Simulation summary

formula & case & functional & remark & result \\
\hline
H interstitial at the coincidence interface between tetragonal MoSi$_2$(110) and Ta-terminated TaN(0001) (WC structure) & one solute atom per 0.71 nm², matched at 4:9 surface cells, rotated by 0.1°, TaN strained by 2.8% and 2.5% & r²SCAN & not checked against measurements; an idealized interface, with no sites tried inside the TaN; the host has moments that may be an artifact; the conductor would break within itself first & ΔE$_{FS}$ of an interstitial solute, bulk MoSi$_2$ site to TaN fracture surface (negative if bound) -2.77 eV \\
interfacial oxygen interstitial in coincidence-matched tetragonal MoSi$_2$(110)/3C-SiC(111) with the SiC slab terminated by Si & one solute atom per 0.71 nm², matched at 4:9 surface cells, rotated by 0.1°, SiC strained by -2% and -2.3% & r²SCAN & not checked against measurements; an idealized interface, with no sites tried inside the SiC & bulk-to-free-surface segregation energy of an interstitial solute, bulk MoSi$_2$ to MoSi$_2$ fracture surface (negative ⇒ segregation favoured) -4.78 eV \\
interstitial H at the coincidence interface of tetragonal MoSi2(110) with Ru(0001) & one solute atom per 1.24 nm², matched at 7:19 surface cells, rotated by 4.2°, Ru strained by 1.6% and 1.3% & r²SCAN & not checked against measurements; an idealized interface, with no sites tried inside the Ru; the conductor would break within itself first & free-surface segregation energy from an interstitial site in bulk MoSi2 (negative if bound) (solute on the Ru fracture surface) -1.90 eV \\
interstitial H at the coincidence interface of tetragonal MoSi2(110) with TiN(001) & one solute atom per 1.06 nm², matched at 6:12 surface cells, rotated by 1.7°, TiN strained by 2.7% and -3.8% & r²SCAN & not checked against measurements; an idealized interface, with no sites tried inside the TiN & ΔE$_{FS}$ of an interstitial solute, bulk MoSi$_2$ site to TiN fracture surface (negative if bound) -1.06 eV \\
interstitial N at the coincidence interface of tetragonal MoSi2(110) with N-terminated wurtzite AlN(000-1) & one solute atom per 0.71 nm², matched at 4:9 surface cells, rotated by 0.1°, AlN strained by -2.8% and -3.1% & r²SCAN & not checked against measurements; an idealized interface, with no sites tried inside the AlN; the conductor would break within itself first; the fracture surfaces are metastable; includes a transfer of charge that parted faces wouldn't have & ΔE$_{FS}$ of an interstitial solute, bulk MoSi$_2$ site to AlN fracture surface (negative if bound) -3.11 eV \\
interstitial N at the coincidence interface of tetragonal MoSi2(110) with Ti(0001) & one solute atom per 0.71 nm², matched at 4:9 surface cells, rotated by 0.1°, Ti strained by 2.8% and 2.5% & r²SCAN & not checked against measurements; an idealized interface, with no sites tried inside the Ti; the conductor would break within itself first & free-surface segregation energy from an interstitial site in bulk MoSi2 (negative if bound) (solute on the Ti fracture surface) -6.35 eV \\